{"compound": "a-InGaZnO4 (low density, 4.75 g/cc)", "system": "O atom (of a hydroxyl; neighbours In at 2.08 Å (which has 4 O), In at 2.18 Å (6 O); H at 0.977 Å; 0.98 Å from the defect) at interstitial H (charge -1; as a hydroxyl; nearest metals In at 2.6 Å, Zn at 2.7 Å, In at 2.7 Å, Ga at 3.0 Å and Ga at 3.1 Å)", "method": "DFT-r2SCAN", "remark": "not checked against measurements; a learned potential made the glass; metals trap two of the electrons, and in HSE06 such forms are almost never as stable as charge +1; without the cell's charged background, about 0.2 eV higher per unit of positive charge; with the core hole its sign may differ", "O 1s binding energy shift without final-state effects, relative to the O average in the defect-free film [eV]": 0.40, "initial-state chemical shift of the O 1s XPS binding energy from the same atom's defect-free value [eV]": 0.69}